Relaxed structures from a DFT study of Ti on Si's site at the perfect 60° dislocation in Si (Fd-3m)

They can include metastable forms and reference structures, such as a clean host or a free molecule. Learned potentials proposed many of the starting structures, and made any amorphous part.

The defect in the dipole's cell (Si575Ti, charge +2), relaxed in r2SCAN:
576
Lattice="18.2425 -18.9558 -1.0481 21.6862 18.9558 0.6063 0 0 15.3992" pbc="T T T"
Si 23.823 -0.384 -0.187
Si 25.969 0.468 -0.211
Si 17.622 -2.76 -0.067
Si 19.822 -16.202 0.012
Si 22.108 -15.4 0.024
Si 20.053 -6.715 0.048
Si 22.266 -5.914 0.046
Si 15.47 -3.601 0.002
Si 22.106 -3.548 -0.038
Si 24.314 -2.713 -0.03
Si 15.472 -15.426 0.072
Si 15.634 -13.076 0.139
Si 22.277 -13.029 0.072
Si 24.551 -12.262 0.112
Si 17.843 -12.248 0.089
Si 17.893 -9.887 0.107
Si 24.598 -9.863 0.107
Si 20.106 -9.08 0.081
Si 13.491 -6.849 0.144
Si 26.845 -6.626 0.119
Si 15.635 -5.957 0.083
Si 29.072 -3.265 0.134
Si 11.299 -3.175 0.141
Si 13.525 -9.172 0.173
Si 26.855 -9.059 0.167
Si 29.101 -5.745 0.186
Si 11.323 -9.925 0.341
Si 10.891 -0.928 0.33
Si 31.519 -2.594 0.376
Si 9.131 -6.144 0.48
Si 38.792 -0.425 0.519
Si 6.918 -6.794 0.605
Si 9.146 -3.859 0.593
Si 32.123 -0.253 0.56
Si 34.444 0.446 0.572
Ti 29.44 -0.067 0.746
Si 34.925 2.766 0.746
Si 4.996 -2.75 0.758
Si 30.732 3.715 0.872
Si 32.993 6.715 0.877
Si 5.436 -0.412 0.971
Si 7.709 0.312 1.039
Si 1.144 0.409 0.976
Si 30.776 6.02 1.001
Si 8.4 2.623 1.134
Si 28.604 9.856 1.137
Si 28.772 2.466 1.162
Si 10.841 3.296 1.341
Si 10.842 5.751 1.295
Si 26.468 6.773 1.328
Si 13.089 9.069 1.315
Si 26.414 9.099 1.304
Si 24.312 13.053 1.349
Si 17.678 5.916 1.432
Si 24.308 5.926 1.39
Si 13.095 6.642 1.359
Si 19.891 6.709 1.429
Si 19.841 9.073 1.401
Si 15.345 9.868 1.376
Si 22.054 9.873 1.374
Si 22.102 12.233 1.397
Si 15.394 12.264 1.377
Si 17.669 13.024 1.416
Si 24.466 15.408 1.424
Si 15.621 2.729 1.493
Si 22.32 2.751 1.534
Si 17.832 3.549 1.512
Si 24.484 3.574 1.467
Si 17.833 15.392 1.47
Si 20.12 16.187 1.479
Si 13.971 -0.454 1.672
Si 20.532 -0.408 1.72
Si 16.111 0.392 1.66
Si 22.71 0.41 1.726
Si 27.199 -0.061 1.798
Si 18.758 -15.397 1.946
Si 18.752 -3.563 1.875
Si 25.571 -3.412 1.923
Si 14.373 -2.806 1.92
Si 20.939 -2.754 1.863
Si 16.518 -16.234 1.972
Si 18.935 -13.033 2.003
Si 21.175 -12.227 1.997
Si 21.231 -9.854 2.005
Si 16.796 -9.095 2.034
Si 23.473 -9.054 2.021
Si 16.738 -6.741 2.009
Si 23.441 -6.663 1.983
Si 18.923 -5.924 1.963
Si 25.684 -5.824 2.021
Si 12.36 -3.911 2.045
Si 27.841 -2.479 2.009
Si 14.572 -12.26 2.069
Si 14.611 -9.924 2.096
Si 27.977 -9.91 2.11
Si 30.235 -6.602 2.138
Si 12.432 -6.195 2.119
Si 32.523 -5.865 2.244
Si 10.233 -9.182 2.3
Si 32.641 -3.474 2.303
Si 10.228 -6.88 2.364
Si 34.991 -2.755 2.354
Si 8.128 -2.951 2.549
Si 35.492 -0.423 2.457
Si 37.765 0.384 2.456
Si 31.015 0.711 2.533
Si 5.87 -5.97 2.55
Si 5.943 -3.643 2.653
Si 33.928 3.62 2.692
Si 10.845 -0.897 2.775
Si 31.723 2.933 2.798
Si 34.051 5.944 2.785
Si 2.19 -0.402 2.902
Si 4.477 0.405 2.938
Si 8.567 -0.668 2.96
Si 4.954 2.744 2.997
Si 29.717 6.787 2.96
Si 29.697 9.095 3.028
Si 7.3 3.47 3.061
Si 7.422 5.863 3.093
Si 27.779 3.484 3.154
Si 27.603 5.865 3.164
Si 9.71 6.608 3.196
Si 11.965 9.914 3.219
Si 25.323 9.91 3.216
Si 12.148 2.629 3.32
Si 14.286 5.883 3.304
Si 16.521 6.696 3.343
Si 23.199 6.72 3.311
Si 16.484 9.077 3.309
Si 23.144 9.075 3.291
Si 18.724 9.861 3.325
Si 18.778 12.23 3.338
Si 25.355 12.241 3.26
Si 21.019 13.027 3.332
Si 25.593 2.811 3.416
Si 14.395 3.499 3.382
Si 21.183 3.559 3.439
Si 21.01 5.917 3.359
Si 21.194 15.388 3.394
Si 23.439 16.214 3.374
Si 12.687 0.31 3.5
Si 18.995 2.751 3.457
Si 17.217 -0.418 3.626
Si 19.383 0.404 3.618
Si 23.899 -0.389 3.68
Si 26.054 0.503 3.733
Si 15.484 -3.598 3.847
Si 22.113 -3.546 3.806
Si 17.633 -2.761 3.79
Si 24.332 -2.725 3.831
Si 19.821 -16.199 3.862
Si 15.471 -15.426 3.904
Si 22.104 -15.393 3.871
Si 22.275 -13.024 3.92
Si 17.845 -12.248 3.935
Si 20.106 -9.079 3.927
Si 20.054 -6.713 3.892
Si 15.642 -5.953 3.938
Si 22.269 -5.913 3.893
Si 11.219 -2.999 3.852
Si 15.635 -13.074 3.975
Si 24.549 -12.257 3.957
Si 17.893 -9.887 3.953
Si 24.599 -9.861 3.954
Si 26.854 -9.057 4.012
Si 13.513 -6.87 4.048
Si 26.85 -6.625 3.967
Si 29.101 -5.734 4.03
Si 29.114 -3.271 3.987
Si 13.545 -9.18 4.053
Si 11.339 -9.903 4.2
Si 31.54 -2.628 4.224
Si 9.138 -6.105 4.314
Si 32.173 -0.315 4.278
Si 6.926 -6.775 4.442
Si 9.137 -3.805 4.414
Si 38.801 -0.43 4.373
Si 34.47 0.409 4.383
Si 5.02 -2.75 4.624
Si 34.932 2.739 4.573
Si 33.014 6.747 4.742
Si 1.131 0.413 4.82
Si 30.788 3.801 4.783
Si 5.534 -0.424 4.861
Si 30.8 6.091 4.872
Si 7.878 0.292 4.976
Si 8.433 2.63 4.994
Si 28.607 9.87 4.972
Si 10.849 5.756 5.149
Si 26.471 6.759 5.057
Si 26.419 9.091 5.091
Si 10.857 3.305 5.199
Si 24.307 5.939 5.231
Si 13.099 6.645 5.209
Si 13.091 9.072 5.165
Si 15.347 9.869 5.225
Si 22.054 9.874 5.222
Si 22.104 12.235 5.248
Si 15.396 12.264 5.228
Si 24.316 13.054 5.205
Si 15.61 2.731 5.339
Si 28.712 2.925 5.256
Si 24.463 3.592 5.319
Si 17.674 5.913 5.282
Si 19.889 6.708 5.28
Si 19.84 9.074 5.251
Si 17.671 13.02 5.266
Si 17.839 15.386 5.322
Si 24.48 15.411 5.285
Si 20.122 16.184 5.328
Si 22.311 2.755 5.373
Si 17.827 3.545 5.36
Si 13.839 -0.497 5.494
Si 16.006 0.382 5.494
Si 20.541 -0.41 5.554
Si 22.705 0.412 5.55
Si 18.76 -3.566 5.727
Si 20.946 -2.755 5.711
Si 27.256 -0.325 5.686
Si 16.51 -16.233 5.818
Si 18.752 -15.403 5.797
Si 21.168 -12.238 5.848
Si 23.419 -6.699 5.833
Si 18.933 -5.925 5.814
Si 12.289 -3.736 5.808
Si 25.544 -3.504 5.79
Si 14.376 -2.805 5.758
Si 18.928 -13.041 5.853
Si 14.598 -12.272 5.923
Si 21.22 -9.868 5.855
Si 16.806 -9.092 5.885
Si 23.459 -9.079 5.871
Si 16.749 -6.737 5.859
Si 12.388 -6.061 5.936
Si 25.654 -5.884 5.872
Si 27.793 -2.638 5.859
Si 14.633 -9.946 5.955
Si 27.977 -9.905 5.957
Si 30.235 -6.601 5.984
Si 10.242 -9.144 6.145
Si 32.526 -5.871 6.101
Si 32.657 -3.486 6.148
Si 10.223 -6.842 6.206
Si 35 -2.759 6.206
Si 35.502 -0.428 6.296
Si 37.773 0.381 6.31
Si 31.402 0.642 6.26
Si 5.889 -5.969 6.402
Si 8.189 -2.953 6.421
Si 29.118 0.864 6.392
Si 5.987 -3.637 6.515
Si 34 3.629 6.534
Si 31.815 2.933 6.635
Si 34.078 5.952 6.634
Si 2.166 -0.4 6.736
Si 4.435 0.415 6.749
Si 4.951 2.748 6.838
Si 29.707 6.851 6.816
Si 8.766 -0.725 6.917
Si 7.298 3.484 6.9
Si 7.42 5.873 6.937
Si 29.703 9.148 6.877
Si 27.509 6.144 7.029
Si 9.709 6.614 7.044
Si 25.345 9.874 7.05
Si 27.577 3.861 7.06
Si 23.149 9.081 7.14
Si 11.966 9.917 7.068
Si 25.375 12.219 7.1
Si 12.152 2.6 7.18
Si 25.556 2.787 7.249
Si 14.395 3.491 7.236
Si 14.284 5.877 7.157
Si 21.019 5.918 7.207
Si 16.519 6.693 7.194
Si 23.206 6.73 7.159
Si 16.483 9.074 7.159
Si 18.723 9.859 7.176
Si 18.775 12.227 7.191
Si 21.015 13.024 7.182
Si 21.187 15.385 7.245
Si 23.425 16.215 7.219
Si 18.996 2.753 7.305
Si 21.183 3.558 7.287
Si 17.211 -0.414 7.44
Si 12.751 0.286 7.423
Si 19.386 0.404 7.447
Si 23.816 -0.403 7.51
Si 25.956 0.44 7.499
Si 17.626 -2.756 7.631
Si 19.824 -16.204 7.714
Si 22.108 -15.402 7.724
Si 20.049 -6.72 7.746
Si 22.261 -5.923 7.744
Si 15.475 -3.593 7.7
Si 22.103 -3.558 7.659
Si 24.312 -2.738 7.676
Si 15.482 -15.432 7.765
Si 15.64 -13.08 7.835
Si 22.275 -13.033 7.772
Si 17.846 -12.25 7.788
Si 24.549 -12.267 7.811
Si 17.893 -9.889 7.805
Si 24.595 -9.872 7.806
Si 20.104 -9.084 7.779
Si 13.502 -6.83 7.843
Si 26.844 -6.644 7.819
Si 15.644 -5.946 7.781
Si 29.099 -3.305 7.841
Si 11.299 -3.172 7.84
Si 13.544 -9.148 7.872
Si 26.851 -9.07 7.865
Si 29.098 -5.755 7.886
Si 11.345 -9.879 8.042
Si 10.89 -0.924 8.029
Si 31.541 -2.634 8.063
Si 9.131 -6.139 8.179
Si 38.803 -0.429 8.237
Si 32.236 -0.328 8.191
Si 34.508 0.396 8.242
Si 6.917 -6.786 8.306
Si 9.146 -3.855 8.291
Si 34.95 2.731 8.429
Si 4.996 -2.753 8.458
Si 30.8 3.843 8.582
Si 33.029 6.773 8.577
Si 5.43 -0.414 8.672
Si 7.705 0.311 8.739
Si 1.15 0.407 8.687
Si 30.815 6.126 8.698
Si 29.051 0.9 8.842
Si 8.398 2.622 8.833
Si 28.601 9.866 8.837
Si 28.643 3.15 8.968
Si 10.841 3.296 9.04
Si 10.841 5.751 8.994
Si 26.438 6.816 8.998
Si 13.089 9.068 9.013
Si 26.402 9.13 8.99
Si 24.317 13.041 9.043
Si 17.68 5.92 9.132
Si 24.296 5.936 9.087
Si 13.095 6.641 9.058
Si 19.895 6.711 9.128
Si 19.843 9.075 9.101
Si 15.347 9.863 9.078
Si 22.057 9.876 9.072
Si 22.103 12.235 9.097
Si 15.397 12.256 9.082
Si 17.671 13.019 9.121
Si 24.467 15.4 9.122
Si 15.625 2.733 9.193
Si 22.301 2.75 9.23
Si 17.837 3.553 9.212
Si 24.451 3.584 9.16
Si 17.84 15.386 9.179
Si 20.125 16.184 9.185
Si 13.973 -0.45 9.372
Si 20.522 -0.412 9.415
Si 27.179 -0.297 9.439
Si 16.112 0.395 9.36
Si 22.695 0.407 9.416
Si 18.756 -15.402 9.647
Si 18.751 -3.566 9.574
Si 25.538 -3.499 9.634
Si 14.377 -2.8 9.62
Si 20.936 -2.758 9.56
Si 16.52 -16.24 9.672
Si 18.93 -13.04 9.704
Si 21.169 -12.238 9.697
Si 21.22 -9.869 9.705
Si 16.799 -9.096 9.734
Si 23.458 -9.079 9.721
Si 16.739 -6.742 9.708
Si 23.419 -6.699 9.682
Si 18.923 -5.926 9.663
Si 25.653 -5.882 9.718
Si 12.364 -3.903 9.745
Si 27.778 -2.609 9.692
Si 14.58 -12.26 9.766
Si 14.615 -9.923 9.794
Si 27.975 -9.917 9.809
Si 30.231 -6.618 9.836
Si 12.439 -6.185 9.819
Si 10.241 -9.159 10.002
Si 32.52 -5.879 9.952
Si 32.639 -3.494 9.994
Si 31.154 0.707 10
Si 10.234 -6.861 10.066
Si 34.984 -2.761 10.059
Si 35.483 -0.429 10.172
Si 37.758 0.379 10.174
Si 5.87 -5.97 10.254
Si 8.128 -2.951 10.25
Si 5.944 -3.643 10.355
Si 31.757 2.934 10.45
Si 33.959 3.617 10.363
Si 10.845 -0.893 10.475
Si 34.06 5.946 10.473
Si 2.188 -0.406 10.613
Si 4.475 0.402 10.643
Si 8.567 -0.667 10.66
Si 4.951 2.741 10.698
Si 29.723 6.827 10.668
Si 29.704 9.128 10.734
Si 7.298 3.467 10.761
Si 7.42 5.859 10.793
Si 27.546 6.066 10.909
Si 9.709 6.604 10.896
Si 11.964 9.906 10.92
Si 25.325 9.907 10.928
Si 12.149 2.631 11.02
Si 27.621 3.753 10.963
Si 14.287 5.885 11.005
Si 16.523 6.697 11.046
Si 23.198 6.728 11.013
Si 16.485 9.078 11.014
Si 23.143 9.08 10.993
Si 18.726 9.86 11.028
Si 18.779 12.23 11.044
Si 25.356 12.238 10.964
Si 21.021 13.026 11.035
Si 25.549 2.799 11.098
Si 14.397 3.501 11.082
Si 21.185 3.56 11.144
Si 21.012 5.918 11.061
Si 21.194 15.387 11.102
Si 23.44 16.207 11.076
Si 12.688 0.311 11.2
Si 18.997 2.753 11.161
Si 17.218 -0.417 11.327
Si 19.384 0.405 11.318
Si 26.045 0.483 11.335
Si 23.89 -0.392 11.358
Si 15.486 -3.596 11.547
Si 22.102 -3.554 11.507
Si 17.635 -2.76 11.489
Si 24.315 -2.735 11.522
Si 19.816 -16.202 11.566
Si 15.465 -15.433 11.6
Si 22.099 -15.396 11.574
Si 22.271 -13.029 11.621
Si 17.84 -12.253 11.636
Si 20.102 -9.084 11.628
Si 20.049 -6.718 11.594
Si 15.645 -5.951 11.638
Si 22.262 -5.92 11.592
Si 11.221 -2.995 11.553
Si 15.629 -13.079 11.674
Si 24.545 -12.265 11.658
Si 17.889 -9.891 11.654
Si 24.592 -9.871 11.655
Si 26.848 -9.072 11.714
Si 13.516 -6.868 11.748
Si 26.836 -6.649 11.666
Si 29.086 -5.763 11.728
Si 29.073 -3.318 11.671
Si 13.55 -9.177 11.751
Si 11.345 -9.898 11.896
Si 31.485 -2.647 11.895
Si 9.141 -6.1 12.018
Si 32.006 -0.313 11.961
Si 6.928 -6.769 12.149
Si 9.139 -3.801 12.117
Si 38.783 -0.428 12.093
Si 34.364 0.415 12.056
Si 5.021 -2.751 12.326
Si 34.924 2.732 12.256
Si 30.832 3.8 12.449
Si 33.025 6.754 12.431
Si 1.121 0.411 12.53
Si 5.538 -0.424 12.563
Si 30.814 6.092 12.56
Si 7.88 0.292 12.677
Si 8.433 2.63 12.695
Si 28.608 9.877 12.685
Si 10.848 5.756 12.85
Si 26.455 6.807 12.846
Si 26.412 9.126 12.836
Si 28.704 3.084 12.899
Si 10.857 3.305 12.9
Si 24.303 5.943 12.935
Si 13.099 6.644 12.911
Si 13.09 9.07 12.867
Si 15.346 9.87 12.931
Si 22.055 9.873 12.927
Si 15.394 12.266 12.935
Si 24.318 13.049 12.911
Si 15.611 2.73 13.041
Si 24.47 3.597 13.023
Si 17.675 5.912 12.984
Si 19.891 6.706 12.983
Si 19.841 9.072 12.954
Si 22.105 12.234 12.951
Si 17.669 13.022 12.971
Si 17.829 15.39 13.029
Si 24.482 15.407 12.988
Si 20.114 16.185 13.034
Si 22.315 2.756 13.084
Si 17.829 3.543 13.063
Si 13.839 -0.498 13.195
Si 16.007 0.381 13.195
Si 22.713 0.416 13.243
Si 20.547 -0.407 13.254
Si 27.185 -0.323 13.315
Si 18.759 -3.566 13.428
Si 20.944 -2.754 13.412
Si 16.492 -16.233 13.52
Si 18.741 -15.405 13.499
Si 21.165 -12.24 13.549
Si 23.415 -6.7 13.533
Si 18.933 -5.925 13.515
Si 12.289 -3.739 13.509
Si 25.527 -3.503 13.484
Si 14.376 -2.807 13.458
Si 27.77 -2.624 13.531
Si 18.923 -13.043 13.554
Si 14.592 -12.276 13.623
Si 21.218 -9.87 13.556
Si 16.803 -9.095 13.587
Si 23.457 -9.081 13.571
Si 16.747 -6.739 13.56
Si 12.388 -6.065 13.636
Si 25.649 -5.884 13.569
Si 14.629 -9.95 13.655
Si 27.976 -9.906 13.66
Si 30.231 -6.6 13.682
Si 10.243 -9.152 13.845
Si 32.515 -5.853 13.804
Si 32.622 -3.453 13.836
Si 10.223 -6.849 13.908
Si 34.971 -2.746 13.907
Si 28.967 1.008 13.912
Si 35.4 -0.403 13.994
Si 37.713 0.388 14.014
Si 31.287 0.677 13.976
Si 5.888 -5.967 14.108
Si 8.19 -2.952 14.124
Si 5.988 -3.636 14.218
Si 34.003 3.623 14.219
Si 31.817 2.939 14.329
Si 34.07 5.945 14.328
Si 2.171 -0.399 14.435
Si 4.439 0.416 14.449
Si 4.952 2.749 14.539
Si 29.718 6.83 14.517
Si 8.769 -0.725 14.617
Si 7.299 3.484 14.601
Si 7.42 5.873 14.639
Si 29.707 9.13 14.581
Si 9.709 6.614 14.746
Si 27.537 6.079 14.777
Si 23.149 9.077 14.845
Si 11.964 9.916 14.772
Si 25.34 9.886 14.786
Si 25.373 12.227 14.817
Si 12.151 2.599 14.88
Si 25.6 2.809 14.942
Si 14.393 3.489 14.936
Si 27.699 3.779 14.884
Si 14.283 5.875 14.857
Si 21.019 5.915 14.912
Si 16.518 6.691 14.895
Si 23.207 6.724 14.868
Si 16.482 9.072 14.861
Si 18.721 9.857 14.876
Si 18.775 12.226 14.891
Si 21.015 13.023 14.883
Si 21.187 15.384 14.944
Si 23.425 16.216 14.918
Si 18.997 2.75 15.008
Si 21.188 3.554 14.995
Si 17.213 -0.417 15.142
Si 12.75 0.284 15.124
Si 19.392 0.401 15.148
